wurtzite Al₀.₇₅Sc₀.₂₅N co-doped with Zn (2.08% of cation sites) and Zr (2.08% of cation sites), σ = 0, Al₃₄Sc₁₂ZrZnN₄₈ SQS (one configuration), homogeneous P reversal, wurtzite → h-BN-like → inverted wurtzite
functional: HSE06 on r2SCAN+rVV10 geometries
calculated band gap (at the transition state): 3.12 eV